Calculated properties

compound	space group	case	functional	remark	surface energy γ [J m-2]	measured
NiAu (001)	C2/m, monoclinic	12.9 Å film	EAM (force field)	-	1.3	-
CoTiO3	R-3	(0001) surface, 4.7 Å film	GGA-PBE	-	0.6	-
ilmenite-type MgSnO3 (11-20)	-	7.9 Å film	DFT-LDA	doubtful: it includes the strain energy of another functional's geometry	1.8	-
SiC (11-20)	P6_3/mmc, hexagonal	4.3 Å film	revPBE	doubtful: it includes the strain energy of another functional's geometry	2.9	SiC (phase not stated): mean surface energy 2.8 J/m² (ceramic)
KAg2AsO4 (100)	I-42m, tetragonal	8.8 Å film	SevenNet-0 (machine-learned potential)	-	0.3	-
AuAg3 (0001)	P6_3/mmc, hexagonal	9.4 Å film	DFT-LDA	doubtful: it includes the strain energy of another functional's geometry	1.1	-
V3B2 (100)	P4/mbm, tetragonal	11.4 Å film	GGA-PBEsol	-	4.3	-
MgInAlO4	R3m	(11-20) surface, 5.0 Å film	GGA-PBE	-	1.2	-
CoCu (10-10)	P-3m1, trigonal	8.7 Å film	MEAM (force field)	-	1.6	-
LaSbTe	P4/nmm	(100) surface, 8.8 Å film	GGA-PBEsol	doubtful: it includes the strain energy of another functional's geometry	0.8	-
ZrNbC2 (10-10)	R-3m, rhombohedral	3.7 Å film	GGA-PBEsol	-	3.0	-
BiRuO3 (11-20)	R3c, rhombohedral	5.8 Å film	r²SCAN	doubtful: it includes the strain energy of another functional's geometry	1.0	-
Ag (110)	-	10.0 Å film	GGA-PBEsol	-	1.2	Ag (Fm-3m): mean surface energy 1.13 J/m² (solid-vapor)
TiO2(B)	-	(100)-oriented surface, 5.8 Å film	SevenNet-l3i5 (machine-learned potential)	doubtful: a label or description may not fit the structure that was computed	1.2	TiO2 (rutile, P42/mnm): mean surface energy 2.2 J/m² (anhydrous surface)
LiAlO2 (001)	P4_12_12, tetragonal	7.9 Å film	SevenNet-l3i5+D3(BJ) (machine-learned potential)	-	2.0	-
B27-TiB (010)	-	9.1 Å film	GGA-PBE	doubtful: it includes the strain energy of another functional's geometry	3.2	-
HfSnS4 (110)	I4_1/a, tetragonal	8.8 Å film	GGA-PBE	-	0.2	-
GeSiO4 (001)	C2, monoclinic	6.3 Å film	rigid-ion Morse (force field)	doubtful	1.8	-
TlBiSeTe	R3m	(11-20) surface, 4.3 Å film	PET-OMAD-S (machine-learned potential)	-	0.3	-
Fe2S3 (0001)	R-3c, rhombohedral	9.3 Å film	GGA-PBE	doubtful	1.1	-
rock salt PbSe (001)	-	18.6 Å film	r²SCAN	doubtful: it includes the strain energy of another functional's geometry	0.2	-
LaIrP (110)	I4_1md, tetragonal	4.4 Å film	r²SCAN	doubtful: it includes the strain energy of another functional's geometry	1.1	-
Sc2InN3 (10-10)	P-3m1, trigonal	5.6 Å film	GGA-PBE	-	2.6	-
zinc-blende ScN	F-43m	(110) surface, 10.3 Å film	GGA-PBEsol	-	1.7	-
Pt5PdSi3 (100)	C2, monoclinic	18.4 Å film	r²SCAN	doubtful: it includes the strain energy of another functional's geometry	1.5	-
tetragonal Fe2B (101)	I4/mcm, tetragonal	6.4 Å film	r2SCAN+rVV10	doubtful: it includes the strain energy of another functional's geometry	2.9	-
MgO	Fm-3m	(001) surface, 6.3 Å film	DFT-LDA	-	1.3	surface energy 1.15 J/m² (rock-salt, (001) face)
PtAu	P-6m2	(11-20) surface, 7.0 Å film	GGA-PBE	doubtful: it includes the strain energy of another functional's geometry	1.4	-
MoSn2 (0001)	P6_222, hexagonal	12.3 Å film	GGA-PBE	doubtful: it includes the strain energy of another functional's geometry	0.9	-
wurtzite CuI (10-10)	-	7.3 Å film	SevenNet-0 (machine-learned potential)	-	0.1	-
2H-AlP (10-10)	-	16.7 Å film	r²SCAN	-	0.9	-
Al2NP (11-20)	R3m, rhombohedral	5.2 Å film	MACE-MPA-0 (machine-learned potential)	-	0.8	-